Computed values

crystal, symmetry, case, functional, VBM depth below vacuum [eV]
Cd2MgSTe2(010) surface, Imm2, 13.2 Å thick layer, TM, 5.53
HgBa2AsSb(010) surface, P2_1/m, 14.1 Å thick layer, vdW-DF3-opt1, 3.95
SnPb4SSe4(110) surface, C2/m, 8.1 Å thick layer, r²SCAN+SOC, 4.84
Al6PAs5(100) surface, C2, 12.0 Å thick layer, DFT (LDA), 5.57
AuK5I4(100) surface, I4/mmm, 9.8 Å thick layer, DFT (PBEsol), 5.13
InLaOSe2(100) surface, P4/nmm, 8.2 Å thick layer, DFT (PBEsol), 4.60
ScBiO3, P21/c, "(010) surface, 11.1 Å film", DFT (r2SCAN), 5.81
LaAuO, P4/nmm, "(101) surface, 7.0 Å film", r²SCAN+D3(BJ)-ATM, 4.05